crystal  symmetry  system  theory  mean density of states in a window of roughly ±0.2 eV centred on E_F [states/eV per atom]
BaLa₂Se₃  P-3m1, no. 164  -  r2SCAN+rVV10  0.432
Ti2Nb2CN3  C2/m  (010) surface, 6.1 Å film  DFT-PBEsol  0.492